Calculations on one additional B atom incorporated in an amorphous W2N matrix (mean over cells, without zero-point energy) with r²SCAN (remark: not checked against measurements; a cell of the glass isn't fully settled; the settled glass's own saddles weren't calculated, which makes the barrier unsure; for H in metallic glasses such barriers are mostly above the measured ones; a learned potential made the glass) yield an E_a for permeation per atom, referenced to α-rhombohedral B of 1.58 eV. With PBEsol on r²SCAN geometries, we obtain for vacancy-assisted hafnium migration in AlIr [Pm-3m] (starting from Hf on Ir's site and a vacancy of Ir, whose lowest pair has Hf moved to Al's site) (remark: not checked against measurements; an upper bound; activation energies built on it missed their lab check) a migration energy for three-dimensional diffusion of 4.29 eV and a highest saddle-point energy for solute jumps, relative to the most stable solute–vacancy pair of 1.94 eV.